Calculated properties

At the GGA-PBE level, the beta-CoAl(110) surface (6.0 Å thick) shows an E_vac − E_F of 4.79 eV. At the GGA-PBEsol level, the MgCd2ZnS4(11-20) surface (P3m1) (10.0 Å thick) shows an E_surf of 0.41 J m⁻². At the PET-OMat-S (machine-learned potential) level, the BiSb3SeTe5(010) surface (Cm) (8.5 Å thick) shows an E_surf of 0.20 J m⁻². At the GGA-PBE level, CrTaO4 (I-4m2) shows a total magnetic moment per atom of 0.50 μ_B/atom.